Simulation summary

compound, symmetry, theory, remark, result
trigonal cadmium zinc oxide (CdZn₃O₄), "P3m1, #156", "HSE06 with spin-orbit coupling where it matters, over all directions", -, CBM effective mass 0.25 m₀
monoclinic InSn₁₆(BF₄)₇F₂₈(111) surface, "Cm, #8", r²SCAN+rVV10, perhaps lowered by a distortion, specific surface energy 0.29 J/m²
Ga2GeSiSb2, P3m1, r²SCAN+rVV10, -, shear modulus G 39 GPa; E-modulus 97 GPa
cubic intermetallic ScTaRu₂(331) surface, "Fm-3m, #225", r²SCAN, -, specific surface energy 2.71 J/m²
orthorhombic intermetallic La₂Cu₂Ga(001) surface, "Immm, #71", RPBE, "on (001), with the saddle 0.32 eV below the gas", dissociative adsorption barrier of gas-phase H₂O (RPBE) 0.00 eV
trigonal BiSbTe, "P3m1, #156", r²SCAN+rVV10, -, magnetic moment per atom 0.00 Bohr magnetons per atom
half-Heusler MgCuBi(110) surface, -, RPBE, -, ΔE_O (RPBE) -0.24 eV
cubic scandium iridium antimonide (ScIrSb), "F-43m, #216", r²SCAN, -, average volume per atom 20.9 A^3/atom